At the r2SCAN level, 6H-AlCaSi shows an average interband ε₂ between 800 and 2500 nm of 13.